cubic antiperovskite Mg3SbN | HSE06 with spin-orbit coupling | linear coefficient of the conduction edge's spin splitting in HSE06 0.00 eV Å | share of Rashba's pattern in the conduction edge's spins in HSE06 0.00 % | valley splitting of the valence edge in HSE06 0.000 meV | excess of the least direct gap over the band gap with spin-orbit coupling in HSE06 0.15 eV
In3AsP2 (space group Cc) | HSE06 with spin-orbit coupling | linear coefficient of the conduction edge's spin splitting in HSE06 0.01 eV Å | share of Rashba's pattern in the conduction edge's spins in HSE06 0.00 % | valley splitting of the valence edge in HSE06 0.000 meV | excess of the least direct gap over the band gap with spin-orbit coupling in HSE06 0.00 eV